Simulation summary

formula, symmetry, case, theory, remark, result
Si self-diffusion along the Σ5 (210)[001] symmetric tilt grain boundary in diamond-cubic Si, -, charge 0, HSE06, not checked against measurements, formation energy of the Si vacancy 2.17 eV; formation energy of the Si self-interstitial 2.84 eV
Heusler Ni2ZrGa, Fm-3m, r2SCAN structure, r2SCAN + SOC + Boltzmann transport with a constant mean free path, the same calculation in r2SCAN missed its lab check; the lattice has imaginary phonons at 295 K in one or more functionals; the mean Hall coefficient's sign depends on the scattering that is assumed, ordinary weak-field Hall coefficient at 295 K (negative if electron-like) -0.205 ×10⁻¹⁰ m³/C
gas-phase reaction NbF4(NCO) → NbF4 + NCO, -, -, PBE0-D3(BJ), not checked against measurements, bond dissociation enthalpy at 298 K 371.0 kJ/mol; reaction entropy at 298 K and 1 bar 167 J/(mol K)
"H loss from SiH2OCH(CH3)2* to give SiHOCH(CH3)2* and H* on Si-terminated C49-TiSi2(021) (a axis shortest, b axis longest)", -, -, r2SCAN+rVV10//rev-vdW-DF2, not checked against measurements; the surface itself rearranges, reaction energy (each species adsorbed separately) -0.09 eV
amorphous indium-zinc oxide (5:1 In:Zn), -, "In atom (bonded to 6 O; to 5 O without the defect; 3.98 Å from the defect) at interstitial H (charge +1; as a hydroxyl; nearest metals In at 2.4 Å, In at 2.5 Å, In at 2.6 Å, In at 2.8 Å and In at 3.3 Å)", HSE06 on r2SCAN geometries, "such values missed their lab check, which had only other elements; a learned potential made the glass", quadrupole coupling C_Q of ¹¹⁵In 268 MHz
AlAs, -, arsenic-site tellurium (Te_As), HSE06, this method missed its lab check, highest stable charge 1 e; lowest stable charge 0.00 e
α-cristobalite SiO2(101) with 4.9 single silanols per nm², -, "band of the bend of OH bonded to Hf and Si (one mode per cell) at the reacting site after the step O-H* + HfCl4 → O-HfCl3* + HCl, 1.6 nm² cell", rev-vdW-DF2, not checked against measurements; the product may have lower forms, "infrared intensity (per cell, field normal to the surface) 110 km/mol"
"aminated monoclinic HfO2 (001), bearing 3.8 bridging NH2 per nm² and 3.8 bridging OH per nm²", -, "etch step *Hf + *OH + HCl(g) + H2O(g) → *Hf-Cl + H2O(g) + H2O(g) (HCl turning OH into H2O, with H2O as the proton's relay), 1.06 nm² cell", r2SCAN+rVV10, "not checked against measurements; a barrierless path may exist; the surface is metastable, as it has a lower form", activation barrier (from the adsorbed state) 0.01 eV; transition-state energy (relative to the separated reactants) -0.87 eV
bare NiAl(110), -, "surface Al atom (bonded to 6 Ni and 3 Al, and to N of the adsorbate; 0.2 Å above the adsorbate-free surface's top heavy atom) beside intact adsorbed SiH2(NMe2)2, coverage 1.08 per nm²", PBEsol ΔSCF on r2SCAN+rVV10 geometries, "its lab check passed, but had no case like this", core-level Al 2p3/2 binding-energy shift (relative to the substrate's own line) 0.41 eV
amorphous phase of In-Ga-Zn-O with 1:4:1 cation stoichiometry, -, "O atom (neighbours Ga at 1.92 Å (which has 5 O), Ga at 1.95 Å (3 O), In at 2.19 Å (5 O); 2.67 Å from the defect) at an O vacancy (charge +1; the missing O was bonded to 3 Ga; nearest metals Ga at 1.8 Å, Ga at 2.4 Å, Ga at 2.8 Å, Ga at 2.9 Å and Ga at 3.1 Å)", r2SCAN, a learned potential made the glass; this form is never the stable one in HSE06, net s spin on the atom (in its PAW sphere) 0.006 electrons; net p spin on the atom (in its PAW sphere) 0.052 electrons
Ru_2 supported on non-terminated Ge(100) with a p(2×2) buckled-dimer structure, -, "lowest form found, including any reaction with the surface", PBEsol, "the same calculation in r2SCAN+rVV10 missed its lab check; an atom lies within the surface; it reacts with the surface, and a lower structure may well be missing", energy per atom relative to the bulk metal 1.41 eV; binding energy per atom against free atoms (positive if bound) 6.36 eV
interstitial H near the interface of amorphous Al2O3 on amorphous In3GaZn2O8, -, "2.1 Å into the amorphous In3GaZn2O8 from interface 1, bonded to 1 O at charge +1, bonded to 1 In + 1 Zn at charge -1", r2SCAN, one site in one model; shallow levels aren't counted; includes a wider rearrangement of the stack, stable charge across the gap of amorphous In3GaZn2O8 1 e
gaseous YMe3, -, -, PBE0-D3(BJ), -, Y-C distance (centre to ligand) 2.338 Å; intrinsic atomic orbital charge on the central Y 1.43 e; Bader charge on the central Y 2.00 e
interstitial hydrogen in low-density amorphous InGaZnO4 (4.75 g/cm³), -, "charge -1, as a hydroxyl whose O is bonded to Zn at 2.08 Å, In at 2.20 Å, In at 2.21 Å, with the next O 2.32 Å from H", r2SCAN, a learned potential made the glass; this method's wavenumbers just missed their lab check, harmonic O-H stretch wavenumber 3578 cm-1; O-H bond length 0.975 Å; Bader charge of H 0.60 e
"fluorinated ZnO(10-10) in the wurtzite structure, 11.9×10¹⁴ F/cm²", -, "ligand transfer F* + TiCl4 → Cl* + TiFCl3, which hands Cl to a top Zn atom (originally bonded to 4 F and 1 O), 1.34 nm² cell", r2SCAN+rVV10, "the saddle covers only part of the step; the surface is metastable, as it has a lower form", zero-point correction to the transition-state energy (relative to the separated reactants) 0.02 eV
gas-phase reaction IrO2 → Ir + O2, -, -, ωB97M(2)//PBE0-D3(BJ), not checked against measurements; spin-orbit coupling is treated only roughly, reaction enthalpy at 298 K 516.1 kJ/mol
wurtzite CdS, P63mc, W on Cd's site, r2SCAN+rVV10 with HSE06 band edges, "spin-orbit coupling matters here, and is left out; less sure for a partly filled d or f shell", transition level above valence band (+2/+1) 1.79 eV; transition level below conduction band (+2/+1) 0.44 eV
bare Cu(100) surface, -, "ordered monolayer of the alkyne C6H10 (R-C≡CH → RCC* + ½ H2, R = butyl), 4.51 molecules per nm², 2 per cell", rev-vdW-DF2, -, number of gauche bonds in the tails 0 per cell; mean number of bonds to the surface 6 per molecule; mean bond length from the molecule's C to the surface's Cu 2.11 Å
polar orthorhombic (Pca21) HfO2 with Si on 6.25% of the cation sites, -, "(111) film at +1% biaxial strain, one quasi-random Hf30Si2O64 cell", r2SCAN, not checked against measurements, lattice constant a 5.331 Å; lattice constant b 5.014 Å; lattice constant c 5.036 Å
rs-GaN with 6.25% Si and 2.08% charge-compensating vacancies on the cation sites, -, "stress-free, one quasi-random Ga44Si3N48 cell", LDA, the same calculation in HSE06 missed its lab check, theoretical band gap (counting any defect levels) 0.7 eV
theta-Al2O3, -, "oxygen vacancy (V_O), charge +1, spin 1/2, on the O site with 3 Al at a mean 1.83 Å, about Cs symmetry, nucleus: O with 3 Al at 1.76 to 1.89 Å, 3.45 Å from the atom with the most spin, mean of 2 alike", HSE06, this charge is never the stable one, principal ¹⁷O hyperfine value (smallest in size) -7.89 MHz; principal ¹⁷O hyperfine value (middle in size) -7.93 MHz; principal ¹⁷O hyperfine value (largest in size) -14.2 MHz; core-polarization part of the isotropic ¹⁷O hyperfine coupling 1.39 MHz
bare RuAl(110) surface, -, "surface Ru atom (bonded to H, 6 Al and 4 Ru, and to Si of the adsorbate; 0.1 Å above the adsorbate-free surface's top heavy atom; one of 2 alike) beside reacted SiH4 (split into SiH2 (on Ru) and 2 × H (on Ru)), coverage 1.00 per nm²", RPBE ΔSCF on r2SCAN+rVV10 geometries, "its lab check passed, but had no case like this; its calibration, in a metal, may not carry over; other products may be lower", "core-level Ru 3d5/2 binding energy (from the Fermi level, calibrated to one measured line) 278.96 eV"
amorphous Al2O3 sandwiched between W(110) electrodes with 6.2 additional O atoms/nm², -, mean line of the regular W atoms inside the electrode in a stack, PBEsol ΔSCF on r2SCAN geometries, "one small model of the interface; the stack has a lower, rebuilt form", "core-level W 4f7/2 binding energy (from the Fermi level, calibrated to one measured line) 31.16 eV"
gas-phase dissociation Mg(NH2)(OiPr)⁻ → Mg(NH2) + OiPr⁻, -, -, ωB97M-V//ωB97X-D3(BJ), not checked against measurements, dissociation energy at 0 K 2.68 eV